Formula & Space group & measured & Theory & Heat of formation [eV per atom] \\
\hline
Ge$_2$SiO$_6$ & P4$_2$/mnm, tetragonal & - & r²SCAN & -2.2 \\
HfTaN2 & P4/mmm & - & r²SCAN & -1.4 \\
Hf3Al4C6 & R-3m & - & r²SCAN & -0.6 \\
PdCl$_2$ (palladium chloride) & Pnnm, orthorhombic & formation enthalpy -41.39 kcal/mol, or -0.5983 eV/atom (orthorhombic, 298 K) & r²SCAN & -0.6 \\
RhBO$_3$ & P6$_3$/m, hexagonal & - & r²SCAN & -1.6 \\
NaFe$_2$PtO$_4$ (sodium iron platinum oxide) & P$\bar{3}$m1, trigonal & - & r²SCAN+U & -1.5 \\
Co$_3$AlO$_6$ (cobalt aluminum oxide) & R3, rhombohedral & - & r²SCAN & -1.8 \\
Li-Ca-Al-Bi compound LiCaAlBi$_2$ & P3m1, trigonal & - & HSE06 & -0.5 \\
CoNiB & Fmmm & - & r²SCAN & -0.2 \\
MgHg$_2$S$_3$ (magnesium mercury sulfide) & Imm2, orthorhombic & - & r²SCAN+rVV10 & -0.7 \\
Na$_2$BaO (sodium barium oxide) & P4/nmm, tetragonal & - & r²SCAN & -1.3 \\
SnNb$_2$O$_5$F & Pmm2, orthorhombic & - & r²SCAN & -2.5 \\
TaGeSb & P4/nmm, tetragonal & - & r²SCAN+rVV10 & -0.2 \\
ZnAl$_2$Zr$_7$N$_{11}$ (zinc aluminum zirconium nitride) & Cm, monoclinic & - & r²SCAN & -1.7 \\
Ag8SF6 & R-3 & - & r²SCAN & -1.0 \\
Ba$_2$SnSbO$_6$ & R3m, rhombohedral & - & r²SCAN+rVV10 & -2.4 \\
Ca5Pb3Zr8O24 & Pmc21 & - & r²SCAN & -3.3 \\
Mg-Hg compound MgHg$_2$ & I4/mmm, tetragonal & formation enthalpy -60.5 kJ/mol (298 K, Knudsen effusion mass spectrometry) & r²SCAN & -0.1 \\
Ca4Al2Ge2O10(O2) & P1 & - & r²SCAN+rVV10 & -2.7 \\
Sr$_5$La$_{19}$Bi$_3$S$_{29}$ (strontium lanthanum bismuth sulfide) & P1, triclinic & - & r²SCAN & -2.3 \\
ZnP$_2$N$_4$ & I$\bar{4}$2d, tetragonal & - & r²SCAN & -0.4 \\
Ag$_4$CuI$_5$ (silver copper iodide) & P4/n, tetragonal & - & r²SCAN+rVV10 & -0.2 \\
Cu$_{21}$OTe$_{16}$ & Pm, monoclinic & - & r²SCAN & -0.1 \\
Tc$_2$Os$_2$C (technetium osmium carbide) & P6$_3$/mmc, hexagonal & - & r²SCAN & 0.0 \\
SrMg2N2 & P-3m1 & - & r²SCAN & -0.9 \\
Cu2SiTe2Se & Cmc21 & - & r²SCAN & -0.2 \\
RuBe$_2$Si (ruthenium beryllium silicide) & F$\bar{4}$3m, cubic & - & r²SCAN & -0.1 \\
Pd2Cu2H3 & Cmmm & - & GGA-PBEsol & -0.1 \\
SnBi$_2$Sb$_2$ (tin bismuth antimonide) & P$\bar{3}$m1, trigonal & - & r²SCAN & 0.0 \\
Ta-W-Cu-Al compound TaWCuAl$_5$ & Pmm2, orthorhombic & - & r²SCAN & -0.2 \\
BiRhTe (bismuth rhodium telluride) & Pbca, orthorhombic & - & r²SCAN+rVV10 & -0.4 \\
KBaTlGe (potassium barium thallium germanide) & F$\bar{4}$3m, cubic & - & r²SCAN & -0.2 \\